Calculated properties

When a (1 1 0)-oriented NaLiSe surface [F4̄3m, #216] (film 13.8 angstroms in thickness) is calculated with HSE06@PBE (remark: doubtful: the cells may differ in a second way, such as a distortion that only some of them made, so their differences needn't come from the stated change), the computed electronic band gap is 3.12 eV.